Task: estimate the ωB97M-V//ωB97X-D3(BJ) result for the gas-phase dissociative ionization e⁻ + MoCl5(py) → MoCl5⁺ + pyridine + 2 e⁻ (py: pyridine) (remark: not checked against measurements).
Answer: thermochemical threshold energy at 0 K 10.57 eV

Task: estimate the B2GP-PLYP-D3(BJ)//ωB97X-D3(BJ) result for the gas-phase dissociative ionization e⁻ + Si(OMe)3(acac) → Si(OMe)3 + acac⁺ (rearranged) + 2 e⁻ (acac: acetylacetonato) (remark: not checked against measurements).
Answer: thermochemical threshold energy at 0 K 12.76 eV

Q: What does r²SCAN-D4//ωB97X-D3(BJ) give for the gas-phase dissociative electron attachment e⁻ + CoCp(CO)(OH2) → CoCp(CO)⁻ + H2O (remark: not checked against measurements; a ground state's spin is unsure)?
A: The thermochemical threshold energy at 0 K is -0.76 eV.

Task: estimate the PBE0-D3(BJ)//ωB97X-D3(BJ) result for the gas-phase dissociative ionization e⁻ + Fe(dmbd)(CO)3 → Fe(CO)3 + dmbd⁺ + 2 e⁻ (dmbd: 2,3-dimethylbutadiene) (remark: not checked against measurements; the double hybrid and the other functionals disagree).
Answer: thermochemical threshold energy at 0 K 10.64 eV

Task: estimate the PBE0-D3(BJ)//ωB97X-D3(BJ) result for the gas-phase ion-pair formation e⁻ + CoFCl(tmeda) → CoFCl⁻ + tmeda⁺ + e⁻ (tmeda: tetramethylethylenediamine) (remark: not checked against measurements).
Answer: thermochemical threshold energy at 0 K 6.86 eV

Task: estimate the r²SCAN-D4//ωB97X-D3(BJ) result for the gas-phase dissociative electron attachment e⁻ + V(vinyl)4 → V(vinyl)3⁻ (rearranged) + C2H3 (remark: not checked against measurements).
Answer: thermochemical threshold energy at 0 K 1.17 eV

Q: What does r²SCAN-D4//ωB97X-D3(BJ) give for the gas-phase dissociative electron attachment e⁻ + SbCl2(OiPr) → SbCl(OiPr)⁻ + Cl (remark: not checked against measurements)?
A: The thermochemical threshold energy at 0 K is 2.16 eV.

Q: What does ωB97M-V//ωB97X-D3(BJ) give for the gas-phase dissociative ionization e⁻ + Mg(SiMe3)2 → Mg(SiMe3) + SiMe3⁺ + 2 e⁻ (remark: not checked against measurements)?
A: The thermochemical threshold energy at 0 K is 8.42 eV.

Q: What does PBE0-D3(BJ)//ωB97X-D3(BJ) give for the gas-phase dissociative ionization e⁻ + Ti(NMe2)2(OH)2 → Ti(NMe2)(OH)2 + NMe2⁺ (rearranged) + 2 e⁻ (remark: not checked against measurements)?
A: The thermochemical threshold energy at 0 K is 8.85 eV.

Task: estimate the ωB97M-V//ωB97X-D3(BJ) result for the gas-phase dissociative electron attachment e⁻ + La(NHMe)3 → La(NHMe)2⁻ + NHMe (remark: not checked against measurements).
Answer: thermochemical threshold energy at 0 K 3.11 eV

Task: estimate the CCSD(T)//ωB97X-D3(BJ) result for the gas-phase ion-pair formation e⁻ + ZnCl(NMe2) → ZnCl⁻ + NMe2⁺ (rearranged) + e⁻ (remark: not checked against measurements).
Answer: thermochemical threshold energy at 0 K 6.67 eV

Task: estimate the CCSD(T)//ωB97X-D3(BJ) result for the gas-phase ion-pair formation e⁻ + SnH3(NEt2) → SnH3⁻ + NEt2⁺ (rearranged) + e⁻ (remark: not checked against measurements).
Answer: thermochemical threshold energy at 0 K 5.85 eV